According to r2SCAN with HSE06 band edges, a Nb<sub>3</sub>Ge/4H-SiC(0001) stack (remark: this method failed its lab check) has a φ<sub>Bn</sub> of 1.05 eV and a φ<sub>Bp</sub> of 2.09 eV.
According to r2SCAN with HSE06 band edges, HfW2 on InGaAs2(110) (remark: this method failed its lab check) has a φ<sub>Bn</sub> of -0.35 eV and a φ<sub>Bp</sub> of 0.87 eV.
At the r2SCAN with hybrid band edges level, amorphous Al0.7Ge0.3O1.65 on 4H-SiC (remark: a learned potential made the glass; this method failed a lab check: barrier for electrons) shows a conduction band offset (CBO, barrier for electrons) of 0.762 eV.
According to r2SCAN+rVV10 with HSE06 band edges, the Mg-terminated KMgF<sub>3</sub>(001)/Rh(001) interface has a φ<sub>Bn</sub> of 4.77 eV.
According to r2SCAN with HSE06 band edges, a Mg/InAlP<sub>2</sub>(110) stack (remark: this method failed a lab check: a barrier's change between two contacts on one III–V crystal; this method failed a lab check: a barrier's change between two nitrides or other such compounds on Si or Ge) has a φ<sub>Bn</sub> of 0.68 eV and a φ<sub>Bp</sub> of 1.55 eV.
At the r2SCAN+rVV10 with HSE06 band edges level, the rhombohedral Sb(0001)/tetragonal Cu<sub>2</sub>CdGeTe<sub>4</sub>(110) interface (remark: this method failed a lab check: a barrier's change between two metals on one substrate) shows a φ<sub>Bn</sub> of -0.04 eV and a φ<sub>Bp</sub> of 0.56 eV.
According to r2SCAN with HSE06 band edges, V3Sb on InAlP2(110) (remark: this method failed its lab check) has a φ<sub>Bn</sub> of 0.84 eV and a φ<sub>Bp</sub> of 1.39 eV.
According to r2SCAN with HSE06 band edges, a TiAl<sub>3</sub>/AlN(10-10) stack (remark: this method failed its lab check) has a φ<sub>Bn</sub> of 2.55 eV and a φ<sub>Bp</sub> of 3.06 eV.